{"compound": "Sr2TiVO6", "space_group": "I4/mmm", "method": "r²SCAN+U", "min. optical phonon freq. [cm-1]": -51}
{"compound": "MgPtSn", "space_group": "F-43m", "method": "r²SCAN, for the best-conducting or the mean polarisation", "lowest plasmon excitation energy (polarization-averaged or polarized along the best-conducting direction) [eV]": 2.86}